{"formula": "MgTiRhTl", "sg": "F4̄3m", "xc": "TM", "calculated electronic band gap [eV]": 0.49}
{"formula": "SrGeO₂", "sg": "Pmmn", "xc": "HLE17", "calculated electronic band gap [eV]": 2.63}
{"formula": "rock-salt magnesium selenide", "case": "+1.2% uniaxial strain along [001]", "xc": "DFT-HSE06", "calculated electronic band gap [eV]": 2.57, "experimental value": "unstrained MgSe (zincblende, F-43m): band gap = 4.0 eV"}
{"formula": "Sc₂AuIn", "sg": "P4/mmm", "xc": "BLYP", "K0 [GPa]": 72}
{"formula": "In₃Ga₅Se₅S₃", "sg": "P3m1", "case": "+1.5% biaxial strain in the (0001) plane", "xc": "DFT (LDA)", "E_strain [meV/atom]": 3.494, "average in-plane normal stress (+ tensile, − compressive) [GPa]": 1.515}
{"formula": "CaGeN", "sg": "P4/nmm", "case": "+1% uniaxial strain along [001]", "xc": "SCAN", "N(E) within ~0.2 eV of EF [states/eV per atom]": 0.164}
{"formula": "HfGeSe4", "sg": "I41/a", "xc": "DFT-r2SCAN", "remark": "without LO-TO splitting", "highest optical phonon frequency at Γ [cm-1]": 253}
{"formula": "ScHOSe", "sg": "P21/m", "case": "on the lattice of YHOSe", "xc": "DFT-PBEsol", "total (electronic + ionic) dielectric constant": 26.0}
{"formula": "MgCd₃Se₄", "sg": "R3m", "xc": "PET-MAD-S 1.6 (machine-learned potential)", "cell volume per atom [Å3/atom]": 28.2}
{"formula": "A15 Mo₃Ir", "case": "at 2.5 GPa", "xc": "HSEsol", "calculated electronic band gap [eV]": 0.00, "experimental value": "Mo3Ir (Pm-3n) at ambient pressure: band gap = 0 eV (a metal, no gap)"}
{"formula": "NbTaSi2C4", "sg": "P3m1", "xc": "HSEsol", "wavenumber of the lowest-lying optical phonon at the Brillouin zone centre (negative if imaginary) [cm-1]": 83.85}
{"formula": "GeCl₃", "sg": "R3̄", "case": "on the lattice of SiCl3", "xc": "PET-OMAD-S+D3(BJ) (machine-learned potential)", "remark": "without LO-TO splitting", "highest optical phonon frequency at Γ [cm-1]": 424}